Within r2SCAN+rVV10, a neutral N atom on C's site in H-terminated (110) face of diamond (cell cross-section 1.07 nm² parallel to the surface) (remark: a carrier lies partly on the slab's underside; the deep dopant isn't neutral, so it depends on that reference) is found to have a Bader charge of the N atom (in the top atomic layer, without that site's H) of -1.00 e.
Within r2SCAN, the point defect N_{P} in cubic Ga3AlP4 (P-43m) (ordered phase of the alloy) is found to have a Bader charge of the N atom in charge state 0 of -1.76 e.